[r²SCAN with HSE06 band edges] NaCa2Si3O8(OH) (space group P-1), interstitial Si: charge-state transition level (+4/+2) referenced to the VBM = 3.00 eV, charge-state transition level (+4/+2) under the CBM = 3.76 eV, charge-state transition level (+2/+1) referenced to the VBM = 4.56 eV, charge-state transition level (+2/+1) under the CBM = 2.20 eV, charge-state transition level (+1/0) referenced to the VBM = 4.57 eV, charge-state transition level (+1/0) under the CBM = 2.19 eV
[HSE06] RhSF (space group No. 156), substitutional chlorine on the sulfur site (Cl_S): charge-state transition level (+1/0) referenced to the VBM = 1.18 eV, charge-state transition level (+1/0) under the CBM = 0.86 eV, charge-state transition level (0/−1) referenced to the VBM = 1.83 eV, charge-state transition level (0/−1) under the CBM = 0.22 eV
[HSE06] Ruddlesden–Popper Nd2Ti2O5S2, antisite sulfur on the oxygen sublattice (S_O), at (0, 0, 0), Wyckoff 2a (remark: 4f levels left out): charge-state transition level (+2/0) referenced to the VBM = 0.20 eV, charge-state transition level (+2/0) under the CBM = 1.83 eV
[HSE06] alpha-quartz silica (space group No. 154), carbon-potassium pair (C_Si–K_i) (remark: the host may rearrange around C_Si–K_i(-1); shallow levels aren't counted): min. stable charge state = -1 e
[r²SCAN] Zn4BeS5 (space group No. 119), (1110)-oriented surface, top layer Zn4BeS5, then Zn4BeS5, from the bulk band edges: electron affinity (EA) = 3.2 eV
[r²SCAN] rock-salt yttrium monosulfide (space group No. 225), (111)-oriented surface, top layer S, then Y and, on the other side, top layer Y, then S: average surface formation energy = 1.24 J/m^2, isotropic part of the mean tensile surface stress = 0.2 N/m
[HSE06] Rb2LiGaF6 (space group R-3m), (01-12) surface, ending in Rb over F, from the bulk band edges: electron affinity (EA) = -0.3 eV
[HSE06] zinc-blende GaAs (space group F-43m), O on As's site next to Se on As's site: μ_spin(q = +2) = 0 μB